Computed values

one-shot HSE06 on r2SCAN+rVV10 orbitals and geometries predicts that a free-standing (101) film of 5 cation layers cut from tetragonal (P42/nmc) HfO2 (indexed on a 3.6 × 3.6 × 5.2 Å cell, at +1.5% biaxial strain, bare) (remark: this method missed its lab check; it may have no barrier to the lower form; only metastable; the k-mesh can miss a band edge) has an E_vac − E_VBM(bulk) averaged over both surfaces of 8.41 eV.
r2SCAN+rVV10 predicts that a vacuum-separated Hf₀.₅Zr₀.₅O₂ (100) slab containing 6 cation planes and constructed from the nonpolar orthorhombic structure (space group Pbcn) (indexed with a = 4.9 Å, b = 5.7 Å, c = 5.2 Å, alternating Hf/Zr planes, +1.5% in-plane biaxial strain, unpassivated) (remark: the same calculation in HSE06 missed its lab check; the k-mesh can miss a band edge) has an E_vac − E_VBM(bulk) averaged over both surfaces of 7.98 eV.
r2SCAN+rVV10 predicts that a slab model of the monoclinic ZrO₂ (001) surface (P21/c, free-standing, 5 cation layers) (bare surfaces) (remark: not checked against measurements; the k-mesh can miss a band edge) has a mean IE of the two faces of 7.33 eV, an electron affinity referenced to the mean vacuum level of the two surfaces of 3.37 eV and a calculated VBM–CBM gap (counting any surface states) of 3.95 eV.
r2SCAN+rVV10 gives a freestanding anatase-phase (I41/amd) TiO₂ nanosheet with (001) faces and 6 cation layers ((2×2) cell, 1 H₂O(ads)/57 Å² on each side) (remark: not checked against measurements; sensitive to the arrangement of H; the k-mesh can miss a band edge) a mean IE of the two faces of 6.99 eV, an electron affinity referenced to the mean vacuum level of the two surfaces of 4.47 eV and a calculated VBM–CBM gap (counting any surface states) of 2.52 eV.